- HfZr2Ir6Pt3 (No. 12): SCAN+rVV10 average DOS within approximately ±0.4 eV of the Fermi level 0.395 states/eV per atom, excess enthalpy over a mechanical mixture of P4/mmm ZrIr2Pt and P4/mmm HfIr2Pt 0.852 meV/atom